DFT results

| Crystal | Symmetry | Case | Theory | Result | measured |
|---|---|---|---|---|---|
| In2SeS | - | sheet, +1% uniaxial strain in its plane, at right angles to a shortest lattice vector | PBEsol | electron affinity 4.46 eV | - |
| HfSe<sub>2</sub> (hafnium diselenide) | - | free-standing 2D crystal | PBEsol | hole mass (harmonic mean over directions) 0.164 m_e | - |
| WMoS<sub>4</sub> | - | free-standing 2D crystal, strained +0.75% along both in-plane axes | HSEsol | electron affinity 4.01 eV | - |
| tetrataenite (NiFe) | - | - | PBE | net moment 1.62 μB per atom | Fe0.5Ni0.5 (alloy, Fm-3m): saturation moment per atom = 1.56 μB (single crystal, 300 K, disordered, volume magnetization) |
| cubic STO | - | - | PBE | hole mass (harmonic mean over directions) 1.168 m_e | - |
| hexagonal HfB<sub>2</sub> (hafnium diboride) | P6/mmm | in the NbB<sub>2</sub> lattice | PBEsol | density of states within about 0.2 eV of the Fermi level 0.094 states/eV per atom | - |
| hexagonal La<sub>5</sub>Si<sub>3</sub> | P6<sub>3</sub>/mcm | in the La<sub>5</sub>Ge<sub>3</sub> lattice | PBEsol | mean distance to the nearest neighbour 3.105 Å; mean distance from the Si site to its 11 nearest neighbours 3.383 Å | - |
| trigonal SnSeTe | P3m1 | - | PBE+D3(BJ) | density of states within about 0.2 eV of the Fermi level 0.507 states/eV per atom; mean Fermi velocity 6.941 10⁵ m/s | - |